Crystal	Symmetry	System	Functional	Remark	Result
TiSi$_{2}$	Fddd, no. 70	F interstitial, another low site, F next to 2 Si and 1 Ti, host Si displaced off the lattice sites, 1.14 Å from the nearest ideal Si site	r²SCAN	not checked against measurements	relative energy (above r2SCAN's most stable site, which has F next to 1 Si and 2 Ti, host Si displaced off the lattice sites; without zero-point energy) 0.00 eV
ordered In$_{0.125}$Al$_{0.875}$N	Cm, no. 8	Al-site W, an ordered alloy, on the 4b site with 4 N neighbours at a mean 1.90 Å, with the pure elements as reservoirs	rev-vdW-DF2 with HSE06 band edges	not checked against measurements	formation energy with the Fermi level at midgap 4.69 eV; ground-state defect charge for E$_{F}$ − E$_{V}$ = E$_{g}$/2 2 e
SiCl$_{4}$ on p(2×2)-O/Ir(111), 0.25 ML O in fcc hollows	-	coverage 0.98 per nm², reacted: split into SiCl3 (on Ir and O) and Cl (on Ir), 1 Si-Cl bond opened	vdW-DF2	not checked against measurements; other products may be lower	adsorption energy of the reacted state relative to the gas-phase molecule (negative if exothermic) -1.27 eV
*Al(CH$_{3}$)$_{2}$ClF → *Al(CH$_{3}$)$_{2}$Cl + *F on Al$_{3}$Ti(110) (Al-terminated)	-	-	harmonic transition-state theory on RPBE//rev-vdW-DF2	-	log₁₀ of the forward rate constant k$_{f}$ (s⁻¹) at 200 °C 0.9; log₁₀ of the forward rate constant k$_{f}$ (s⁻¹) at 300 °C 3.1; log₁₀ of the forward rate constant k$_{f}$ (s⁻¹) at 400 °C 4.6
MnP-type NiSi	Pnma	Mn on Ni's site	r²SCAN	not checked against measurements	relaxation volume ΔV$_{rel}$ 1.8 Å³; site-projected magnetic moment at the solute, μ$_{solute}$ 1.5 Bohr magnetons; ΔM$_{tot}$ (defective minus pristine cell) 1.3 Bohr magnetons; formation energy sensitivity to equibiaxial tensile strain in the (001) plane, ∂E$_{form}$/∂ε 28 meV/%; strain derivative of the defect formation energy under uniaxial tension along [100] -17 meV/%
GaN(0001), with OH on three in four of the top Ga atoms and H2O on the rest, after replacing 2.9 OH per nm² by Cl	-	1.05 nm² cell	r2SCAN+rVV10	the polar slab has an unscreened field; the starting surface has a lower form	mean Bader charge of added Cl bonded to 1 Ga -0.64 e; mean bonded Cl-Ga interatomic distance, added Cl attached to 1 Ga 2.201 Å
bare Pt(111) surface	-	full inhibitor layer of ethanol (bound by EtOH → C2H5O* + ½ H2), 1.67 nm² cell, 4.2 molecules per nm²	r2SCAN+rVV10	-	work function φ 4.47 eV
the gas-phase dissociative ionization e⁻ + TaF(OH) → Ta(OH)⁺ + F + 2 e⁻	-	-	PBE0-D3(BJ)//ωB97X-D3(BJ)	not checked against measurements; a ground state's spin is unsure	thermodynamic threshold energy at 0 K 13.43 eV
initially bare MgO(100), after replacing 5.7 O per nm² by 2 Cl each	-	removal of one surface atom as MgCl2(g), 1.41 nm² cell	RPBE//r2SCAN+rVV10	not checked against measurements; a rebuilt layer, which a real surface needn't reach; an upper bound	ΔE$_{removal}$ at the most favorable site found, with any ligands drawn from the surface 1.68 eV
zinc-blende GaAs	F-43m	vacancy of As, in its lowest form at each charge	DD-r2SCAN	-	diagonal component of the isotropic elastic dipole tensor, P$_{11}$ = P$_{22}$ = P$_{33}$ (charge state +3, E$_{F}$ at VBM, positive for lattice expansion) 11.6 eV
8-formula-unit BaTiO$_{3}$ perovskite supercell with 2 Hf substituted for Ti	-	one quasi-random cell, stress-free, space group Cm, pseudocubic axes a ≤ b ≤ c, single domain at 0 K and fixed strain	DFT-LDA	the same calculation in r2SCAN+rVV10 missed its lab check; the cell is polar, so this may be a frozen ferroelectric's response	directionally averaged static relative permittivity ε$_{r}$ 50.5; ε$_{s}$ along a 60.4; b-axis static dielectric constant 60.4; static ε$_{r}$ along c 30.8
a free-standing (-111) film of 6 cation layers cut from monoclinic (P21/c) HfO2	-	bare, doped with 2 Gd for Hf and 1 O vacancy per 44 Å² cell, dopants in the second cation layer	LDA on r2SCAN+rVV10 geometries	not checked against measurements	dopant formation energy with bixbyite Gd$_{2}$O$_{3}$ as source and monoclinic HfO$_{2}$ as sink 0.310 eV per Gd; change in E$_{vac}$(dopant side) − E$_{vac}$(far side) due to doping -0.03 eV
Al	Fm$\bar{3}$m, no. 225	[11$\bar{2}$]-oriented open step edge on the (111) face, unreconstructed, one layer high, from the vicinal (354) surface with terraces 11.4 Å wide, for the Al atom with 8 neighbours within 3.41 Å	GGA-PBEsol	-	displacement u$_{⊥}$ from the bulk lattice site (normal to the vicinal plane, positive outwards) -0.03 Å; mean bond-length relaxation (d − d$_{bulk}$)/d$_{bulk}$ -0.5 %
a-HfO$_{2}$	-	reaction Hf-O + CH3OH → Hf-OCH3 + H-O of one molecule with one Hf-O bond, at one 2.4 Å bond picked for a low transition state, with the attacked Hf bonded to 6 O, and the leaving O to 4 Hf at angles of 88°, 122° and 132° to the bond	PBE0-D3(BJ) on r2SCAN+rVV10 geometries	barely checked against measurements; a learned potential made the glass; other bonds change too; probably about 0.2 eV too low, to judge by coupled cluster on molecules; the search is unsure in glasses with a metal; the attacked bond doesn't fully break	transition state energy E$_{TS}$ (referenced to the free gas and pristine glass) 0.69 eV; E$_{act}$ with respect to the molecule's most favorable state next to the bond 0.86 eV
OH-terminated amorphous SiO$_{2}$ (4.1 OH nm⁻²)	-	etch step (*O)2Si(OH)2 + H2O(g) + NH3(g) → (*O)Si(OH)3 + *OH + NH3(g) (H2O breaking the Si-O back bond, with NH3 as the proton's relay; once the site has reacted with 1 H2O), at the Si that starts bonded to O at 1.61, O at 1.63, O at 1.63 and O at 1.63 Å, whose 1.63 Å bond breaks, 1.45 nm² cell	r2SCAN+rVV10	not checked against measurements; one patch of a glass that a learned potential made; one site of one small amorphous model; the surface is metastable, as it has a lower form	pre-reaction coadsorption energy of the two molecules (negative values indicate binding) -1.63 eV; reaction energy from separated reactants to separated products -0.25 eV; reaction energy from separated reactants to separated products at the most favorable site found -0.39 eV; energy of the adsorbed products relative to the separated reactants -0.84 eV; desorption energy E$_{des}$ of the volatile product 0.59 eV
a-InGaZnO (In:Ga:Zn = 1:1:4)	-	Zn atom (bonded to 4 O; 3.84 Å from the defect) at interstitial H (charge -1; as a hydroxyl; nearest metals Zn at 2.4 Å, Zn at 2.5 Å, Ga at 2.5 Å, Ga at 2.8 Å and In at 3.2 Å)	r²SCAN	such values missed their lab check; a learned potential made the glass; it may ionize in a larger cell; metals trap two of the electrons, and in HSE06 such forms are almost never as stable as charge +1; includes a lasting rearrangement of the glass	C_Q (e²qQ/h) of ⁶⁷Zn 40.1 MHz; asymmetry parameter η of the electric field gradient tensor 0.29